Simulation summary

| compound | system | method | remark | result |
|---|---|---|---|---|
| CH2F2 adsorbed on Ru(0001)-(2×2)-O with 0.25 ML O in hcp hollows | adsorbed without dissociation, 0.99/nm² | r2SCAN+rVV10 | - | Bader net charge on the adsorbed molecule or its fragments 0.00 e; work function change upon adsorption -0.19 eV |
| SiI2CH3 on Si-terminated TiSi(210) (b < c < a setting) | - | rev-vdW-DF2 | some starts fell apart, so it may be short-lived | net adsorbate charge (Bader partitioning of the electron density) -0.60 e; ΔΦ (after minus before adsorption) at one adsorbate per 0.97 nm² -0.05 eV; highest unscaled harmonic adsorbate frequency ω_max 3039 cm⁻¹ |